With r²SCAN on r²SCAN+rVV10 geometries, we obtain for a free-standing (001) film of 6 cation layers cut from polar orthorhombic (Pca21) Hf0.5Zr0.5O2 (polar axis c, Hf and Zr in alternate planes, 1×2 cell, with 2 × (OH⁻ added on the positive face and H⁺ added on the negative face), doped with 1 Mg for Hf and 1 O vacancy per 53 Å² cell, dopants in the middle layers) (remark: not checked against measurements; the doped film is only metastable; includes a rearrangement of a face) a solution energy of Mg taking up rock-salt MgO and giving off monoclinic HfO₂ of 0.835 eV per Mg.

With LDA on r²SCAN+rVV10 geometries, we obtain for a polar o-phase (Pca21) ZrO₂ (001) film with 6 layers of metal ions and vacuum on both sides (1×2 slab, polar c axis, OH⁻ and H⁺ adsorbed on the positive and negative faces respectively (2 each), 1 Mg-for-Zr substitution and 1 O vacancy, counts per 53 Å² cell, dopants mid-slab) (remark: not checked against measurements; the doped film is only metastable; includes a rearrangement of a face) a solution energy of Mg taking up rock-salt MgO and giving off monoclinic ZrO₂ of 0.763 eV per Mg.